Simulation summary

h-BN, C_{N}–C_{B} complex, at the measured lattice, charge +1, spin 1/2, about C2v symmetry, nucleus: B with 2 N at 1.43 Å and 1 C at 1.54 Å, 1.54 Å from the atom with the most spin, mean of 2 alike / r²SCAN on HSE06 geometries (remark: in a test radical the isotropic part was over 25% off the all-electron value) / isotropic component of the boron-11 hyperfine interaction: -19.7 MHz / ¹¹B anisotropic hyperfine constant b (A∥ = a + 2b): 1.15 MHz
zinc-blende GaAs (space group F-43m), B on Ga's site next to interstitial H, charge 0, spin 1/2, about C3v symmetry, nucleus: B with 1 H at 1.23 Å and 3 As at 2.12 Å, part of the defect, 3.25 Å from the atom with the most spin / DD-PBE0 on HSE06 geometries / isotropic component of the boron-11 hyperfine interaction: 91.4 MHz / ¹¹B anisotropic hyperfine constant b (A∥ = a + 2b): 11.1 MHz / C_Q(¹¹B): -1.31 MHz / N↑ − N↓ in the atom's Voronoi cell: 0.108 electrons
wurtzite AlN (space group No. 186), N_{i}–B_{Al} complex, charge 0, spin 1/2, about Cs symmetry, nucleus: B with 4 N at 1.51 to 1.64 Å, part of the defect, 1.51 Å from the atom with the most spin / HSE06 (remark: in a test radical the isotropic part was over 25% off the all-electron value) / isotropic component of the boron-11 hyperfine interaction: -18.4 MHz / ¹¹B anisotropic hyperfine constant b (A∥ = a + 2b): 2.51 MHz
3C-SiC (space group No. 216), B_{Si}–B_{C} complex, 3C polytype, charge +1, spin 1/2, about Cs symmetry, nucleus: B with 3 C at 1.64 Å, part of the defect, 2.51 Å from the atom with the most spin / r²SCAN on HSE06 geometries (remark: probably depends on the cell's size; in a test radical the isotropic part was over 25% off the all-electron value) / isotropic component of the boron-11 hyperfine interaction: -1.81 MHz / ¹¹B anisotropic hyperfine constant b (A∥ = a + 2b): -0.45 MHz
sinoite (Si2N2O), B_{Si}–B_{Si} complex, charge -1, spin 1/2, about C1 symmetry, nucleus: B with 1 O at 1.46 Å and 3 N at 1.55 to 1.68 Å, part of the defect, 1.68 Å from the atom with the most spin / DD-PBE0 on HSE06 geometries / isotropic component of the boron-11 hyperfine interaction: -15.8 MHz / ¹¹B anisotropic hyperfine constant b (A∥ = a + 2b): 2.05 MHz / C_Q(¹¹B): 0.83 MHz / N↑ − N↓ in the atom's Voronoi cell: -0.011 electrons